a-InGaZnO₄ at a low density of 4.75 g/cm³, In atom (bonded to 5 O at 2.07 to 2.30 Å), defect-free, quenched sample 5 / LAK on r²SCAN geometries (remark: such values missed their lab check, which had only other elements; a learned potential made the glass) / ¹¹⁵In quadrupolar coupling constant C_Q: -206 MHz
amorphous InZnO_x (In/Zn = 1/3), In atom (bonded to 6 O; 3.65 Å from the defect) at interstitial H (charge -1; as a hydroxyl; nearest metals Zn at 2.3 Å, Zn at 2.5 Å, Zn at 2.6 Å, In at 2.7 Å and Zn at 3.0 Å) / r2SCAN (remark: such values missed their lab check, which had only other elements; a learned potential made the glass; it may ionize in a larger cell; metals trap two of the electrons, and in HSE06 such forms are almost never as stable as charge +1) / ¹¹⁵In quadrupolar coupling constant C_Q: 190 MHz / quadrupole asymmetry parameter η: 0.58
amorphous InGaO_x (In/Ga = 1/1), In atom (bonded to 6 O; 2.70 Å from the defect) at interstitial H (charge -1; as a hydroxyl; nearest metals Ga at 2.4 Å, Ga at 2.5 Å, In at 2.7 Å, In at 2.7 Å and Ga at 2.7 Å) / r2SCAN (remark: such values missed their lab check, which had only other elements; a learned potential made the glass; metals trap two of the electrons, and in HSE06 such forms are almost never as stable as charge +1; includes a lasting rearrangement of the glass) / ¹¹⁵In quadrupolar coupling constant C_Q: -364 MHz / quadrupole asymmetry parameter η: 0.49
amorphous In-Ga-Zn oxide (In:Ga:Zn = 3:1:2), In atom (bonded to 5 O at 2.05 to 2.31 Å), defect-free, quenched sample 5 / r²SCAN with semicore states (remark: such values missed their lab check, which had only other elements; a learned potential made the glass) / ¹¹⁵In quadrupolar coupling constant C_Q: -302 MHz
non-crystalline In₂O₃, In atom (bonded to 6 O at 2.11 to 2.30 Å), defect-free, quenched sample 3 / HSE06 on r²SCAN geometries (remark: such values missed their lab check, which had only other elements; a learned potential made the glass; the sign means little, as η is near 1) / ¹¹⁵In quadrupolar coupling constant C_Q: -174 MHz
amorphous In-Zn oxide (In:Zn = 5:1), In atom (bonded to 5 O; 3.69 Å from the defect) at an O vacancy (charge +2; the missing O was bonded to 1 In and 2 Zn; nearest metals In at 2.4 Å, Zn at 2.4 Å, Zn at 2.7 Å, In at 3.6 Å and In at 3.7 Å) / LAK on r²SCAN geometries (remark: such values missed their lab check, which had only other elements; a learned potential made the glass) / ¹¹⁵In quadrupolar coupling constant C_Q: 178 MHz
a-In–Ga–Zn–O with cation ratio In:Ga:Zn = 1:1:2, In atom (bonded to 6 O; 3.46 Å from the defect) at interstitial H (charge -1; as H on metal; nearest metals Zn at 1.7 Å, In at 1.9 Å, Zn at 2.7 Å, Ga at 2.9 Å and Zn at 3.4 Å) / r2SCAN (remark: such values missed their lab check, which had only other elements; a learned potential made the glass; usually not the lowest form at this charge; includes a lasting rearrangement of the glass) / ¹¹⁵In quadrupolar coupling constant C_Q: 242 MHz / quadrupole asymmetry parameter η: 0.13
amorphous InZnO_x (In/Zn = 1/1), In atom (bonded to 5 O at 2.05 to 2.59 Å), defect-free, quenched sample 2 / r2SCAN (remark: such values missed their lab check, which had only other elements; a learned potential made the glass) / ¹¹⁵In quadrupolar coupling constant C_Q: -202 MHz / quadrupole asymmetry parameter η: 0.76
a-In–Ga–Zn–O with cation ratio In:Ga:Zn = 5:1:3, In atom (bonded to 5 O; 3.33 Å from the defect) at interstitial H (charge +1; as a hydroxyl; nearest metals In at 2.5 Å, In at 2.6 Å, In at 2.7 Å, In at 2.7 Å and In at 3.0 Å) / HSE06 on r²SCAN geometries (remark: such values missed their lab check, which had only other elements; a learned potential made the glass; the sign means little, as η is near 1) / ¹¹⁵In quadrupolar coupling constant C_Q: -231 MHz
a-In–Ga–Zn–O with cation ratio In:Ga:Zn = 4:1:1, In atom (bonded to 5 O; to 6 O without the defect; 2.67 Å from the defect) at an O vacancy (charge +2; the missing O was bonded to 3 In and 1 Ga; nearest metals In at 2.2 Å, Ga at 2.2 Å, In at 2.4 Å, In at 2.7 Å and Zn at 3.0 Å) / LAK on r²SCAN geometries (remark: such values missed their lab check, which had only other elements; a learned potential made the glass; includes a lasting rearrangement of the glass) / ¹¹⁵In quadrupolar coupling constant C_Q: -214 MHz
a-In–Ga–Zn–O with cation ratio In:Ga:Zn = 2:1:1, In atom (bonded to 5 O; 2.62 Å from the defect) at an O vacancy (charge +2; the missing O was bonded to 4 In; nearest metals In at 2.1 Å, In at 2.5 Å, In at 2.6 Å, In at 2.7 Å and Zn at 3.6 Å) / r2SCAN (remark: such values missed their lab check, which had only other elements; a learned potential made the glass) / ¹¹⁵In quadrupolar coupling constant C_Q: -196 MHz / quadrupole asymmetry parameter η: 0.06
amorphous InZnO_x (In/Zn = 1/2), In atom (bonded to 5 O and 1 H; to 6 O without the defect; 2.16 Å from the defect) at an O vacancy holding one H (charge -1; as H on metal; the missing O was bonded to 4 In; nearest metals In at 1.9 Å, In at 2.2 Å, In at 2.3 Å, In at 2.7 Å and Zn at 2.9 Å) / HSE06 on r²SCAN geometries (remark: such values missed their lab check, which had only other elements; a learned potential made the glass; it may ionize in a larger cell; metals trap two of the electrons, and in HSE06 such forms are almost never as stable as charge +1) / ¹¹⁵In quadrupolar coupling constant C_Q: 232 MHz
a-In–Ga–Zn–O with cation ratio In:Ga:Zn = 2:2:1, In atom (bonded to 5 O; 3.16 Å from the defect) at interstitial H (charge -1; as a hydroxyl; nearest metals Ga at 2.4 Å, In at 2.6 Å, In at 2.7 Å, In at 3.2 Å and In at 3.2 Å) / r2SCAN (remark: such values missed their lab check, which had only other elements; a learned potential made the glass; metals trap two of the electrons, and in HSE06 such forms are almost never as stable as charge +1; includes a lasting rearrangement of the glass; the sign means little, as η is near 1) / ¹¹⁵In quadrupolar coupling constant C_Q: 99 MHz / quadrupole asymmetry parameter η: 0.91
a-In–Ga–Zn–O with cation ratio In:Ga:Zn = 1:3:2, In atom (bonded to 4 O; to 5 O without the defect; 2.85 Å from the defect) at interstitial H (charge -1; as H on metal; nearest metals In at 1.8 Å, Zn at 2.0 Å, In at 2.8 Å, Ga at 2.9 Å and Zn at 3.2 Å) / r2SCAN (remark: such values missed their lab check, which had only other elements; a learned potential made the glass; usually not the lowest form at this charge) / ¹¹⁵In quadrupolar coupling constant C_Q: 276 MHz / quadrupole asymmetry parameter η: 0.44
amorphous In-Ga oxide (In:Ga = 1:5), In atom (bonded to 6 O at 2.05 to 2.54 Å), defect-free, quenched sample 2 / HSE06 on r²SCAN geometries (remark: such values missed their lab check, which had only other elements; a learned potential made the glass) / ¹¹⁵In quadrupolar coupling constant C_Q: -266 MHz